Computed values

Mo(N(CH₃)₂)4(a) → Mo(N(CH₃)₂)3(a) + N(CH₃)₂(a) on Mo(321) at an Si precoverage of 5.4 nm⁻², lateral cell area: 1.67 nm²
functional: harmonic transition-state theory on RPBE//rev-vdW-DF2
remark: the barrier may be too high, as the path starts above the reactants' lowest state; only an estimate, as no saddle converged; may be too fast, as any rise to the separated fragments isn't counted; the reactant is unbound in this method, so this means little
log10 of the forward rate constant in s⁻¹ (200 °C): 3.8
log10 of the forward rate constant in s⁻¹ (300 °C): 5.5
log10 of the forward rate constant in s⁻¹ (400 °C): 6.7

orthorhombic Pd₃Be in Cmcm, #63, monocrystalline with (011) top facet, current flow in the plane of that facet and normal to [100], zero surface specularity
functional: r2SCAN + a Boltzmann size-effect model
remark: not checked against measurements; its bulk resistivity comes from a calculation that missed its lab check
thin-film resistivity at 295 K (5 nm thick): 14.5 μΩ cm
thin-film resistivity at 295 K (10 nm thick): 10.9 μΩ cm
thin-film resistivity at 295 K (20 nm thick): 8.74 μΩ cm